Simulation summary

Formula; Symmetry; Case; Functional; Remark; Result
LaBiAl2O6; P42/mcm; -3% biaxial strain in the (001) plane, other dimensions held; PET-OMat-S (machine-learned potential); -; "ΔE vs. the undeformed cell 28.12 meV atom⁻¹; average of the two in-plane principal stresses (tension taken as positive) -14.75 GPa"
TaNb₄P₅; P6̄m2; (0001) biaxial strain, ε = +2%; DFT-PBEsol; -; "ΔE vs. the undeformed cell 9.620 meV atom⁻¹; average of the two in-plane principal stresses (tension taken as positive) 5.027 GPa"
Ba₂LaNbO₆; C2/m; +2% biaxial (001) strain at constant perpendicular cell length; PET-OMAD-S+D3(BJ) (machine-learned potential); -; "ΔE vs. the undeformed cell 9.346 meV atom⁻¹; average of the two in-plane principal stresses (tension taken as positive) 4.500 GPa"
Sn₃Ge₂Si; Cm; -3.6% [100] uniaxial strain; GFN1-xTB (tight binding); -; "ΔE vs. the undeformed cell 8.147 meV atom⁻¹; uniaxial stress (tension positive) -2.530 GPa"
BST 50/50; Pmm2; +1.5% [100] uniaxial strain; rigid-ion Morse (force field); doubtful; "ΔE vs. the undeformed cell 1.219 meV atom⁻¹; uniaxial stress (tension positive) 2.065 GPa"
YScGa₄N₆; Cm; (001) biaxial strain, ε = +1.2%; MACE-MPA-0 (machine-learned potential); -; "ΔE vs. the undeformed cell 2.750 meV atom⁻¹; average of the two in-plane principal stresses (tension taken as positive) 2.773 GPa"
GaAlNAs; P3m1; (0001) biaxial strain, ε = +0.8%; PET-MAD-S 1.6 (machine-learned potential); -; "ΔE vs. the undeformed cell 1.193 meV atom⁻¹; average of the two in-plane principal stresses (tension taken as positive) 1.475 GPa"
Si₃GeSn₂; Imm2; (001) biaxial strain, ε = +1%; DFT (LDA); -; "ΔE vs. the undeformed cell 1.874 meV atom⁻¹; average of the two in-plane principal stresses (tension taken as positive) 1.236 GPa"
ScInGa₂O₆; P3̄m1; +2% biaxial (0001) strain at constant perpendicular cell length; PET-MAD-S 1.6 (machine-learned potential); -; "ΔE vs. the undeformed cell 11.89 meV atom⁻¹; average of the two in-plane principal stresses (tension taken as positive) 8.082 GPa"
Ti₂GeSi₃; C2; (001) biaxial strain, ε = -4.5%; PET-OMat-S (machine-learned potential); -; "ΔE vs. the undeformed cell 57.14 meV atom⁻¹; average of the two in-plane principal stresses (tension taken as positive) -15.35 GPa"
NaCl-type tin antimonide; -; -2% [111] uniaxial strain; DFT-PBE; -; ΔE vs. the undeformed cell 1.467 meV atom⁻¹
β-trisilicon tetranitride; -; (0001) biaxial strain, ε = +1.5%; GFN1-xTB (tight binding); -; "ΔE vs. the undeformed cell 6.455 meV atom⁻¹; average of the two in-plane principal stresses (tension taken as positive) 5.979 GPa"
TiIrO₄; Pmmm; ε = +2% along [010], all other strain components zero; MACE-MPA-0 (machine-learned potential); -; "ΔE vs. the undeformed cell 5.079 meV atom⁻¹; uniaxial stress (tension positive) 7.230 GPa"
wurtzite cadmium(II) selenide; -; (0001) biaxial strain, ε = +1.5%; SevenNet-0+D3(BJ) (machine-learned potential); -; "ΔE vs. the undeformed cell 2.861 meV atom⁻¹; average of the two in-plane principal stresses (tension taken as positive) 1.045 GPa"
LaCuSTe; P2₁/c; (010) biaxial strain, ε = -0.75%; CHGNet 0.3.0 (machine-learned potential); -; "ΔE vs. the undeformed cell 0.412 meV atom⁻¹; average of the two in-plane principal stresses (tension taken as positive) -0.365 GPa"
WAs2; C2/m; +3% uniaxial strain along [100]; PET-OMat-S (machine-learned potential); -; "ΔE vs. the undeformed cell 8.699 meV atom⁻¹; uniaxial stress (tension positive) 5.243 GPa"
barium lithium fluoride; Pm3̄m; under +3% shear between [110] and [001]; DFT-PBEsol; -; "ΔE vs. the undeformed cell 1.719 meV atom⁻¹; shear stress τ 1.473 GPa"
YRe₂SiC; Cmcm; -0.75% [100] uniaxial strain; PET-OMat-S (machine-learned potential); -; "ΔE vs. the undeformed cell 0.465 meV atom⁻¹; uniaxial stress (tension positive) -1.187 GPa"
Mg3Zn5S8; Pm; -2% biaxial strain in the (100) plane; PET-OMAD-S (machine-learned potential); -; "ΔE vs. the undeformed cell 5.579 meV atom⁻¹; average of the two in-plane principal stresses (tension taken as positive) -2.196 GPa"
TaNbO5; Pmm2; +2.25% shear strain between [100] and [001]; CHGNet 0.3.0+D3(BJ) (machine-learned potential); -; "ΔE vs. the undeformed cell 0.805 meV atom⁻¹; shear stress τ 0.816 GPa"
platinum disulphide; P3̄m1; ε = +3% along [11̄00], all other strain components zero; optB88-vdW; -; "ΔE vs. the undeformed cell 10.41 meV atom⁻¹; uniaxial stress (tension positive) 5.796 GPa"
YScN₂; P4/mmm; ε = +1.6% along [110], all other strain components zero; DFT-PBE; -; "ΔE vs. the undeformed cell 3.137 meV atom⁻¹; uniaxial stress (tension positive) 4.923 GPa"
RhIrO4; Cmmm; +1.6% uniaxial strain along [001]; MACE-MPA-0 (machine-learned potential); -; "ΔE vs. the undeformed cell 3.023 meV atom⁻¹; uniaxial stress (tension positive) 5.512 GPa"
cubic barium metatitanate; -; -2.4% [110] uniaxial strain; DFT-PBE; -; "ΔE vs. the undeformed cell 6.775 meV atom⁻¹; uniaxial stress (tension positive) -6.882 GPa"
AlGa2P3; I-4m2; +1% biaxial strain in the (001) plane; GFN1-xTB (tight binding); -; "ΔE vs. the undeformed cell 1.395 meV atom⁻¹; average of the two in-plane principal stresses (tension taken as positive) 1.009 GPa"
WTiO₄; Pmmm; +3% biaxial (100) strain at constant perpendicular cell length; DFT (r2SCAN); doubtful; ΔE vs. the undeformed cell 32.15 meV atom⁻¹
PbSnSeTe; P4/mmm; (001) biaxial strain, ε = +3%; SCAN; -; "ΔE vs. the undeformed cell 19.78 meV atom⁻¹; average of the two in-plane principal stresses (tension taken as positive) 3.189 GPa"
Na2CaNI; P4/mmm; -3% uniaxial strain along [100]; DFT-PBE; -; "ΔE vs. the undeformed cell 3.105 meV atom⁻¹; uniaxial stress (tension positive) -1.480 GPa"
Co₄B₃; C2/c; (100) biaxial strain, ε = +1.5%; MACE-MPA-0 (machine-learned potential); -; "ΔE vs. the undeformed cell 5.409 meV atom⁻¹; average of the two in-plane principal stresses (tension taken as positive) 6.680 GPa"
MgHgZnTe₃; Imm2; -2% [010] uniaxial strain; DFT-PBEsol; -; "ΔE vs. the undeformed cell 1.899 meV atom⁻¹; uniaxial stress (tension positive) -0.926 GPa; harmonic mean of the directional hole effective masses 0.165 mₑ"
RhAuPb₄; I422; +2% biaxial (001) strain at constant perpendicular cell length; PET-OMat-S (machine-learned potential); -; "ΔE vs. the undeformed cell 7.452 meV atom⁻¹; average of the two in-plane principal stresses (tension taken as positive) 2.240 GPa"
In₂AlP₂Sb; Imm2; (001) biaxial strain, ε = -3%; DFT-PBEsol; -; "ΔE vs. the undeformed cell 14.44 meV atom⁻¹; average of the two in-plane principal stresses (tension taken as positive) -2.889 GPa"